Relaxed structures from a DFT study of one Cs atom on free-standing monolayer 1H-WSe2 with a vacancy of one W and all its six Se neighbours

They can include metastable forms and reference structures, such as a clean host or a free molecule. Learned potentials proposed many of the starting structures, and made any amorphous part.

A slab (CsSe48W26, net moment 1 μB), relaxed in r2SCAN+rVV10:
75
Lattice="14.8463 8.5715 0 -14.8463 8.5715 0 0 0 17" pbc="T T F"
Se -8.182 4.724 6.236
Se -4.855 4.675 6.249
Se -1.571 4.747 6.197
Se 1.57 4.749 6.193
Se 8.183 4.725 6.225
Se -9.95 7.559 6.193
Se -6.6 7.59 6.24
Se -3.278 7.63 6.239
Se 3.273 7.634 6.24
Se 6.585 7.593 6.233
Se 9.93 7.581 6.175
Se -0.001 7.697 6.237
Se 8.367 10.444 6.25
Se -4.979 10.479 6.234
Se 4.968 10.49 6.238
Se 1.62 10.603 6.249
Se -3.316 13.381 6.176
Se 3.325 13.41 6.197
Se -2.903 1.69 6.304
Se 2.88 1.663 6.308
Se 4.847 4.666 6.251
Se -8.382 10.438 6.251
Se -1.619 10.597 6.25
Se 0.011 13.786 6.305
W 4.755 2.746 7.898
W -4.765 2.755 7.89
W -1.287 2.984 7.898
W 1.292 2.989 7.897
W -9.854 5.689 7.899
W -6.532 5.669 7.898
W -3.244 5.695 7.896
W 3.239 5.696 7.894
W 6.531 5.673 7.889
W 9.873 5.701 7.876
W -0.001 5.766 7.899
W -11.613 8.198 7.897
W 11.601 8.237 7.867
W -8.295 8.529 7.894
W 8.286 8.526 7.884
W -4.949 8.569 7.895
W -1.649 8.649 7.895
W 4.946 8.573 7.894
W 1.643 8.654 7.898
W -6.668 11.392 7.889
W 6.665 11.392 7.894
W -3.32 11.485 7.885
W 3.31 11.487 7.896
W 0.003 11.641 7.89
W -1.914 14.5 7.867
W 1.941 14.538 7.898
Se -2.893 1.669 9.477
Se 2.882 1.665 9.489
Se -4.854 4.671 9.541
Se 4.855 4.673 9.536
Se 8.194 4.732 9.539
Se 6.595 7.593 9.546
Se -8.373 10.441 9.536
Se 8.372 10.435 9.534
Se -4.975 10.487 9.547
Se -1.624 10.605 9.535
Se 1.618 10.605 9.541
Se -0.002 13.804 9.477
Se -1.579 4.748 9.593
Se 1.578 4.752 9.595
Se -9.944 7.563 9.595
Se -6.599 7.593 9.551
Se -3.28 7.632 9.552
Se 3.276 7.633 9.551
Se 9.95 7.572 9.576
Se -0.002 7.701 9.559
Se 4.97 10.488 9.551
Se 6.667 13.292 9.559
Se -3.314 13.403 9.576
Se 3.322 13.402 9.593
Cs 0.02 0.013 10.825
